Computed values

[RPBE//rev-vdW-DF2] surface reaction cyclo[C(CH2CH3)(O)CHCHCHCH](ads) → EtCp(ads) + O(ads) on Rh(211) (remark: not checked against measurements): reaction energy (each species adsorbed separately) = -1.08 eV
[r2SCAN+rVV10//rev-vdW-DF2] CH3N(C)CH2CH2N(CH3)CH3* → CH3N(C)CH2CH2N(CH2)CH3* + H* on Al/Ni-terminated NiAl(110) (remark: not checked against measurements): reaction energy (each species adsorbed separately) = 0.40 eV
[optB88-vdW//r2SCAN+rVV10] clean (110) surface of tungsten, reaction HfI4 → HfI3* + I* at a full inhibitor layer of 3-hexyne (bound by hexyne → C6H9* + ½ H2; 3.4 per nm²), less one molecule per cell,, in-plane cell area 1.48 nm² (remark: not checked against measurements): reaction energy (from the separated reactants to the adsorbed products) = -1.94 eV
[RPBE//rev-vdW-DF2] the reaction Co(acac)3* + H* → Co(acac)2* + Hacac* on Si-terminated CoSi2(111), Hacac: acetylacetone (enol), acac: acetylacetonate (remark: this method puts whole depositions too far uphill): reaction energy (each species adsorbed separately) = -0.02 eV
[RPBE//r2SCAN+rVV10] H-terminated AlN(0001), reaction Al(CH3)3(g) + H* → Al(CH3)2* + CH4(g) (exchange with a surface group; the molecule's C atom bonds to the surface group's H atom, and the rest of the molecule stays on the surface) at a surface Al atom, H coverage of 3/4 monolayer, surface supercell of 1.00 nm² (remark: not checked against measurements; other bonds change too): reaction energy (from the separated reactants to the separated products) = -1.20 eV, reaction energy (from the separated reactants to the adsorbed products, before desorption) = -1.13 eV, desorption energy of the gaseous product = -0.07 eV
[ωB97M-V//r2SCAN+rVV10] a-Al2O3 with an OH site density of 7.2 sites/nm², reaction OH* + iPrOH → OiPr* + H2O (iPrOH = isopropanol), in-plane cell area 1.11 nm² (remark: not checked against measurements; one patch of a glass that a learned potential made; the slab has a lower form): reaction energy (from the separated reactants to the adsorbed products) = -0.69 eV, reaction energy (from the separated reactants to the separated products) = -0.14 eV, desorption energy of the gaseous product = 0.55 eV
[RPBE//rev-vdW-DF2] hfac* + HCOOH* → Hhfac* + HCOO* on Ir(111), Hhfac: hexafluoroacetylacetone (enol), hfac: hexafluoroacetylacetonate (remark: not checked against measurements): reaction energy (each species adsorbed separately) = -0.51 eV
[optB88-vdW//rev-vdW-DF2] CH3CH2C(C)O* + O* → CH3CHC(C)O* + OH* on Ru(10-15) (remark: not checked against measurements): reaction energy (each species adsorbed separately) = 0.05 eV
[RPBE//rev-vdW-DF2] AlCl2(ads) → AlCl(ads) + Cl(ads) on the Ni(111) surface (remark: this method puts whole depositions too far uphill): reaction energy (each species adsorbed separately) = -0.11 eV
[rev-vdW-DF2] reaction AlH2(Cp)* → AlH(Cp)* + H* on Al-terminated θ-CuAl2(001) (remark: this method puts whole depositions too far uphill): reaction energy (each species adsorbed separately) = 0.18 eV
[optB88-vdW//rev-vdW-DF2] CH2CHCCH(ads) → CH2CHCC(ads) + H(ads) on the Mo(321) surface (remark: not checked against measurements): reaction energy (each species adsorbed separately) = -0.12 eV
[r2SCAN+rVV10//rev-vdW-DF2] cyclo[C(CCH3)CCCHCH]* → cyclo[C(CCH2)CCCHCH]* + H* on Ni/Si-terminated NiSi(111) (remark: not checked against measurements): reaction energy (each species adsorbed separately) = 0.01 eV